formula, symmetry, theory, D_calc [g/cc], energy above the convex hull of competing phases [meV atom⁻¹], cohesive energy of the solid [eV/atom], electronic DOS g(EF) [per eV per atom]
hexagonal Ti4InN3, P6_3/mmc, r2SCAN meta-GGA, 6.12, -13, 6.02, 0.23
monoclinic RuTi5, C2/m, r2SCAN meta-GGA, 5.83, 11, 5.23, 0.91